{"formula": "hexagonal La2O3", "sg": "P-3m1", "case": "interstitial H next to interstitial O, charge 0, spin 1/2, about Cs symmetry, nucleus: La with 7 O at 2.32 to 2.68 Å, 2.32 Å from the atom with the most spin", "xc": "HSE06 hybrid DFT", "remark": "this charge is never the stable one; the isotropic part lacks core polarization", "isotropic ¹³⁹La hyperfine coupling a [MHz]": 168, "axial ¹³⁹La hyperfine coupling b (A∥ = a + 2b) [MHz]": 20.7}